Simulation summary

- ScCu2Ga3 (P6/mmm): DFT-PBEsol stiffness matrix element C33 227.5 GPa, stiffness matrix element C44 64.38 GPa, Poisson's ratio νH in the Hill approximation 0.261, polycrystalline longitudinal elastic wave velocity vl 5.271 km/s, transverse elastic wave velocity in the polycrystal 2.999 km/s, θD from elastic constants 401.3 K
- Cs2KOI (P4/mmm): DFT-PBEsol stiffness matrix element C33 38.02 GPa, stiffness matrix element C44 11.04 GPa, Poisson's ratio νH in the Hill approximation 0.256, polycrystalline longitudinal elastic wave velocity vl 2.789 km/s, transverse elastic wave velocity in the polycrystal 1.598 km/s, θD from elastic constants 159.8 K
- Sn2Sr (P-3m1): DFT-r2SCAN stiffness matrix element C33 47.25 GPa, stiffness matrix element C44 27.75 GPa, Poisson's ratio νH in the Hill approximation 0.266, polycrystalline longitudinal elastic wave velocity vl 3.512 km/s, transverse elastic wave velocity in the polycrystal 1.983 km/s, θD from elastic constants 204.4 K
- Al2NiAgTi2 (P-6m2): DFT-PBEsol stiffness matrix element C33 181.8 GPa, stiffness matrix element C44 45.22 GPa, directionally averaged bare plasma frequency 4.137 eV, in-plane Drude plasma frequency 2.229 eV, intraband plasma frequency ωp (E ∥ c) 6.435 eV, ρ × λ (directional average) 10.04 10⁻¹⁶ Ω m²